Calculated properties

| compound | symmetry | method | atomic volume [Å3/atom] |
|---|---|---|---|
| Zr2MnGa8 | P4/mmm | r2SCAN meta-GGA | 16.8 |
| FeRhPtGa | I-4m2, tetragonal | r2SCAN meta-GGA | 13.9 |
| ZrNiPdSn | F-43m, cubic | r2SCAN meta-GGA | 16.7 |
| BaLaAg2 | Pmn21 | r2SCAN meta-GGA | 32.0 |
| BiPdSe | P3m1 | r2SCAN meta-GGA | 23.1 |
| SrCoCmSbO6 | Cm | r2SCAN+U | 12.6 |
| La2H2TeSe | P-3m1, trigonal | r2SCAN meta-GGA | 21.4 |
| SrBiCuSe3 | P21/m, monoclinic | r2SCAN+rVV10 | 26.1 |
| Sc3Se | Pnma, orthorhombic | r2SCAN meta-GGA | 21.9 |
| inverse Heusler Fe2CoAl | - | r2SCAN meta-GGA | 11.7 |
| PbFeCl5 | C2/c | r2SCAN+U+rVV10 | 31.8 |
| Li3ScPu2Te6 | C2/m, monoclinic | r2SCAN+rVV10 | 28.4 |
| MgMnFe2C | P4/mmm, tetragonal | r2SCAN meta-GGA | 12.2 |
| Hf2Zr3TaN6 | C2/m, monoclinic | r2SCAN meta-GGA | 11.6 |
| Rb3Ca2PaSe6 | C2/m | r2SCAN+rVV10 | 30.9 |
| Sr4AsP2 | I-42d, tetragonal | r2SCAN+rVV10 | 28.6 |
| Sc2Ni3Rh3 | Pmmm | r2SCAN meta-GGA | 13.8 |
| SrErCuTe3 | Cmcm, orthorhombic | r2SCAN+rVV10 | 28.9 |
| Pr3NiGa10 | Pmmm | r2SCAN meta-GGA | 19.8 |
| MgFe(SeO4)2 | I-4m2, tetragonal | r2SCAN+U | 11.7 |
| Ra2CrUO6 | Fm-3m | r2SCAN+U | 14.9 |
| Tl2TiSb2Se6 | C2/m, monoclinic | r2SCAN+rVV10 | 28.2 |
| LiAg5Cl6 | C2/m | r2SCAN meta-GGA | 20.7 |
| PmGd2N3 | P-3m1 | r2SCAN meta-GGA | 15.8 |